{"formula": "gas-phase ligand exchange SiH3N(CH3)2 + CH3SH → SiH2(N(CH3)2)(SCH3) + H2", "xc": "PW6B95-D3(BJ)//ωB97X-D3(BJ)", "remark": "the same calculation in ωB97M-V missed its lab check on activation energies", "activation enthalpy at 298 K (from separated reactants, singlet path) [kJ/mol]": 147.9}